Computed values

alpha-cristobalite SiO2 (101) surface carrying 4.9 × 10¹⁴ single silanols/cm², gain peak (mostly the symmetric C-H stretch of CH3 bonded to N; the higher in wavenumber of 2 such) in the infrared difference spectrum (after less before, reacting groups only, field normal to the surface, 20 cm-1 line width) of the step O-H* + SiMe2(NMe2)2 → O-SiMe(NMe2)2* + CH4, 1.6 nm² cell by r2SCAN+rVV10 (remark: such values missed their lab check in r2SCAN+rVV10; the product may have lower forms) => harm. freq. 2974 1/cm
otherwise H-passivated (110) surface of Si, band of the Si-P stretch of PH2 bonded to Si (mixed with the motion of the slab's own bonds; one mode per cell) at the reacting site after the step PH3(g) → PH2* + H* (at two bonded surface atoms (bare Si and bare Si)), 1.3 nm² cell by r2SCAN+rVV10 (remark: the product may have lower forms) => harm. freq. 455 1/cm
m-HfO2, H_i, charge -1, C1 symmetry, local vibrational mode: the 3rd highest of 3 by r²SCAN => harm. freq. 1006 1/cm
β-Si3N4 (P63/m), nearest-neighbor Mg_Si–Hf_Si pair, charge -2, C1 but nearly Cs symmetry, local vibrational mode: the 3rd highest of 4, mostly of atoms other than the defect's Mg by PBEsol at r2SCAN's lattice (remark: may lie within the host's longitudinal optical band) => harm. freq. 1170 1/cm
InGaZnO4 (P2/m), nearest-neighbor V_Zn–Si_Ga pair, Ga and Zn ordered in rows, charge -1, C1 symmetry, local vibrational mode: the 3rd highest of 4, mainly a stretch of O-Si by r²SCAN (remark: its lab check passed, but had no case like this) => harm. freq. 814 1/cm, wavenumber ν̃ in the harmonic approximation (Si-30 replacing Si-28 on the defect's Si site) 810 1/cm, harmonic LVM frequency with one ¹⁶O located 1.68 Å from the defect Si replaced by ¹⁸O 799 1/cm
α-Al2O3 (R-3c), C on Al's site next to interstitial O, charge -1, C1 symmetry, local vibrational mode: the highest of 3, shared by the defect's O and C by RPBE at r2SCAN's lattice (remark: its lab check passed, but had no case like this) => harm. freq. 1957 1/cm